Calculated properties

Crystal  Symmetry  Theory  Remark  Result
α-Nb2C(011)  No. 62  r2SCAN+rVV10  -  surface energy 3.04 J/m²
Sr2VCl6(11-21)  No. 150  r²SCAN  may be polar  surface energy 0.40 J/m²
Hf7TaO16  No. 1  r²SCAN  the magnetic order is undecided  largest atomic moment 0.36 μB; magnetisation 0.04 T; lead of parallel spins over the best other order 1 meV per magnetic atom
MgMn2(PO4)2  No. 2  r2SCAN+U  -  largest atomic moment 4.21 μB; magnetisation 0.00 T; lead of parallel spins over the best other order -4 meV per magnetic atom
AgCd2AlSe4  No. 121  HSE06  -  calculated band gap 1.83 eV
Cu16Hg7ReSi8Te24S8  No. 8  r²SCAN  the magnetic order is undecided  net magnetic moment 0.00 μB per atom
Zr2CSe MAX phase  No. 194  r2SCAN+rVV10  -  volume 16.4 Å³ per atom
Zr6Cu16Al7(100)  No. 225  r²SCAN  -  surface energy 1.93 J/m²
CsPO3  No. 62  r²SCAN  -  net magnetic moment 0.00 μB per atom
NbMo2Si6  No. 139  r²SCAN  -  density 6.08 g/cm³; energy above competing phases 41 meV/atom; cohesive energy 5.52 eV/atom; states at Fermi level 0.20 per eV per atom
Mg3Nb6O11  No. 164  G0W0 with spin-orbit coupling  -  calculated band gap 1.17 eV
Zr7O11N2  No. 1  r²SCAN  -  bulk modulus 205 GPa
CaCu2In  No. 194  r²SCAN  -  net magnetic moment 0.00 μB per atom
SrCu2GeS4  P3221  r2SCAN+rVV10  -  net magnetic moment 0.00 μB per atom
Hf4InN  No. 10  r²SCAN  -  net magnetic moment 0.00 μB per atom
Na2NiH4  No. 139  PBEsol  -  shear modulus 27 GPa; Young's modulus 67 GPa